| Compound | Case | Theory | Remark | Result |
|---|---|---|---|---|
| Al2O3 on Al0.25Ga0.75N(0001) | Al atom (bonded to 4 N at 1.89 to 1.92 Å; 3.7 Å from the defect's centre; 4.1 Å into the Al0.25Ga0.75N from the interface at the N face (000-1) of Al0.25Ga0.75N) at interstitial H (charge +1; 5.4 Å into the Al0.25Ga0.75N from the interface at the N face (000-1) of Al0.25Ga0.75N) in a stack | HSE06 ΔSCF | atoms' shifts narrowly missed their lab check; one small model of the interface; the glass has partly ordered; the frozen core made Al's shifts 12% off in test molecules | ΔEB(Al 2p) relative to the same atom in the defect-free system 0.41 eV |
| wurtzite aluminum nitride | complex of yttrium substituting for aluminum and interstitial nitrogen (Y_Al–N_i), charge +3, atom: Al with 6 N at 1.82 to 2.33 Å and 1 Al at 2.63 Å, 2.3 Å from the defect | PBEsol ΔSCF on r2SCAN geometries | such values missed their lab check, which had only other elements; an unsure alignment | EB(Al 2p) − EB(Al 2p, perfect crystal) 1.87 eV |
| amorphous Al2O3/amorphous SiO2 heterostructure | Al atom (bonded to 2 H at 1.75 to 1.87 Å and 4 O at 1.84 to 1.91 Å; bonded to the added H; 0.3 Å into the amorphous Al2O3 from the interface) at an O vacancy with added 2 H (charge 0; 1.3 Å into the amorphous Al2O3 from the interface) in a stack | r2SCAN ΔSCF on HSE06 geometries | atoms' shifts narrowly missed their lab check; one small model of the interface; the frozen core made Al's shifts 12% off in test molecules | ΔEB(Al 2p) relative to the same atom in the defect-free system -0.01 eV |
| amorphous Al2O3 on amorphous InGaZnO4 | Al atom (bonded to 4 O at 1.70 to 1.79 Å; 2.1 Å from the defect's centre; 0.2 Å into the amorphous InGaZnO4 from the interface) at an O vacancy (charge +2; 0.2 Å into the amorphous InGaZnO4 from the interface) in a stack | PBEsol ΔSCF on HSE06 geometries | atoms' shifts narrowly missed their lab check; one small model of the interface; includes a wider rearrangement of the stack; the frozen core made Al's shifts 12% off in test molecules; the band offset between the layers probably has the wrong sign | aluminum 2p binding energy minus its average over the interior of the amorphous Al2O3 lacking the defect -0.53 eV; initial-state contribution to the Al 2p core-level shift relative to the mean line position inside defect-free amorphous Al2O3 -0.41 eV; final-state shift ΔEFS(Al 2p) vs. the mean line inside a-Al2O3 without the defect -0.12 eV |